Q: What does OFR2 give for neutral interstitial copper in Au2 Cu4 Pt1 (I4/mmm, #139) (28-atom cell, chemical potentials of the pure elements) (remark: doubtful: it includes the strain energy of another functional's geometry)?
A: The E$_{form}$ is -0.45 eV.

Q: What does LDA (VWN) give for an iridium dopant on a cobalt site in Al5 Co1 Nb1 (P4/mmm, #123) (sublattice concentration 1/4)?
A: The D(E) averaged from about 0.4 eV below to about 0.4 eV above E$_F$ is 0.500 states/eV per atom.